Calculated properties

ordered CdSe0.5S0.5 (space group R3m), temperature: 300
functional: HSE06 hybrid DFT
lattice thermal conductivity along c at 300 K by the Boltzmann equation in HSE06: 10.59 W/(m K)

CuTe5 (space group C2/m)
functional: rev-vdW-DF2
density: 6.88 g/cm³
energy above competing phases: 37 meV/atom
states at Fermi level: 0.50 per eV per atom

Ag3Sn2Si3P6 (space group I-43m), (100)-oriented surface
functional: r²SCAN+rVV10
remark: may be polar
surface energy: 1.11 J/m2

RhPdP (space group F-43m)
functional: DFT (PBEsol)
volume: 14.3 Å³/atom